Simulation summary

Formula & Symmetry & Method & Remark & Result & lab value \\
\hline
ZnMgO$_{2}$ & R-3m, no. 166 & r²SCAN shifted to the HSE06 gap & - & refractive index at 589 nm (across c) 1.87; refractive index at 589 nm (along c) 1.88 & - \\
C$_{6}$H$_{4}$Cl$_{2}$N$_{2}$NiS & Pmma, no. 51 & r²SCAN+rVV10 shifted to the HSE06 gap & - & refractive index at 589 nm (along a) 2.15; refractive index at 589 nm (along b) 1.78; refractive index at 589 nm (along c) 2.38 & - \\
Ba8CuGa2 & C2/m & r2SCAN & - & elastic constant (C46) 1.1 GPa & - \\
Ni5Ir4Si4 & I4/m & r2SCAN & - & nearest neighbours (Ni–Si) 2.33 Å; nearest neighbours (Ir–Si) 2.39 Å & - \\
AlRuSc$_{4}$ & C2/c, no. 15 & r2SCAN & - & colour CIELAB (L*) 74; colour CIELAB (a*) 3; colour CIELAB (b*) 3; colour CIELAB (C*) 4 & - \\
SnY$_{3}$S$_{2}$ & P-3m1, no. 164 & r2SCAN & - & band centre from the Fermi level (filled shells, S 3p) -5.39 eV & - \\
alpha-lithium praseodymium tungstate & - & HSE06 & 4f levels left out & calculated least direct gap 5.14 eV; calculated band gap with spin-orbit coupling 4.96 eV; calculated least direct gap with spin-orbit coupling 5.08 eV & - \\
AlV$_{4}$C$_{2}$Sb & P-6m2, no. 187 & r2SCAN & - & mean Bader charge (V) 1.15 e; mean Bader charge (Al) -0.31 e; mean Bader charge (C) -1.82 e; mean Bader charge (Sb) -0.67 e & - \\
Al$_{2}$SnB$_{2}$O$_{6}$F$_{2}$ & I4$_{1}$/amd, no. 141 & r²SCAN shifted to the HSE06 gap & - & refractive index at 589 nm (across c) 1.62; refractive index at 589 nm (along c) 1.61 & - \\
Ga$_{11}$ZnCo$_{4}$ & P2/m, no. 10 & r2SCAN & - & electrons per atom (filled shells, Co 3d) 8.0; band centre from the Fermi level (filled shells, Co 3d) -2.17 eV; electrons per atom (filled shells, Zn 3d) 9.9; band centre from the Fermi level (filled shells, Zn 3d) -7.76 eV; electrons per atom (filled shells, Ga 4s) 1.1; band centre from the Fermi level (filled shells, Ga 4s) -6.63 eV & - \\
Y2Ni2Ag & P4/mbm & r2SCAN & - & calculated band gap 0.00 eV & - \\
lithium tantalate (LiTaO$_{3}$) & Pnma, no. 62 & r2SCAN & - & bulk over shear modulus 1.14; longitudinal sound speed 4.97 km/s; transverse sound speed 3.16 km/s; mean sound speed 3.47 km/s; Debye temperature 478 K; minimum lattice thermal conductivity 1.3 W/(m K) & LiTaO3 (R3c): longitudinal speed of sound = 6.19 km/s (acoustic velocity for backward Brillouin scattering), transverse speed of sound = 3.6 km/s; LiTaO3 (trigonal, R3c): Debye temperature = 527.6 K (298 K, from elastic constants, Hill average of single-crystal elastic constants) \\
PtIrRhNb & Pmmm, no. 47 & r2SCAN & - & unscreened plasma energy of free electrons 4.94 eV; least unscreened plasma energy over polarisations 4.76 eV; lowest plasmon 12.96 eV; sunlight absorbed by an opaque piece 38 %; daylight through a 10 nm film 8 %; width of hyperbolic range 0.00 eV & - \\
Ba2Co2ClF7 & P21/m & r²SCAN+U & - & Curie temperature 48 K; mean field temperature 101 K; Curie Weiss temperature -104 K & - \\
PbCeBa & P4/nmm, no. 129 & r2SCAN & - & sizes of spin moments (with spin-orbit coupling, Ce) 1.46 μB; net spin moment (with spin-orbit coupling) 2.06 μB per formula unit & - \\
Bi$_{4}$Ti$_{3}$Sr & Fmmm, no. 69 & r²SCAN+rVV10 & - & field gradient Vzz (Sr) -0.43 ×10²¹ V/m²; field gradient's asymmetry (Sr) 0.89; quadrupole coupling size (Sr) 3.18 MHz; highest NQR line (Sr) 0.494 MHz & - \\